DFT results

We ran DFT-r2SCAN on Ti6Ni5Pt [P-1] and found that its Pt-site V_zz is -15.4 ×10²¹ V/m² and its η_Q(Pt) is 0.79.
When TmAu2 [#139] is calculated with DFT-r2SCAN, the Au-site V_zz is -13.2 ×10²¹ V/m², the η_Q(Au) is 0.00, the absolute value of eQV_zz/h at the gold nucleus is 175 MHz and the highest-frequency Au NQR line is 87.3 MHz.
We ran DFT-r2SCAN on Ag2AuAlF6 [#12] and found that its Au-site V_zz is 11.7 ×10²¹ V/m², its η_Q(Au) is 0.86, its absolute value of eQV_zz/h at the gold nucleus is 155 MHz and its highest-frequency Au NQR line is 86.6 MHz.
When Y4FeAu [C2/c] is calculated with DFT-r2SCAN, the Au-site V_zz is 6.24 ×10²¹ V/m², the η_Q(Au) is 0.92, the absolute value of eQV_zz/h at the gold nucleus is 82.5 MHz and the highest-frequency Au NQR line is 46.7 MHz.
When La4Ir2Sn3Ge2 [#12] is calculated with DFT-r2SCAN, the Ir-site V_zz is 17.0 ×10²¹ V/m², the η_Q(Ir) is 0.37, the absolute value of eQV_zz/h at the iridium nucleus is 335 MHz and the highest-frequency Ir NQR line is 171 MHz.
When SrZrNbIr2 [#119] is calculated with DFT-r2SCAN, the Ir-site V_zz is -24.8 ×10²¹ V/m², the η_Q(Ir) is 0.34, the absolute value of eQV_zz/h at the iridium nucleus is 490 MHz and the highest-frequency Ir NQR line is 250 MHz.
When Sc3CuAu2 [#123] is calculated with DFT-r2SCAN, the Au-site V_zz is -4.73 ×10²¹ V/m² and the η_Q(Au) is 0.00.
We ran DFT-r2SCAN on Ti12PtAl3 [#123] and found that its Pt-site V_zz is -1.62 ×10²¹ V/m² and its η_Q(Pt) is 0.00.